HfTaNbC<sub>3</sub> (No. 44), (100) slab, film 9.5 angstroms in thickness / r2SCAN+SOC / work function: 3.7 eV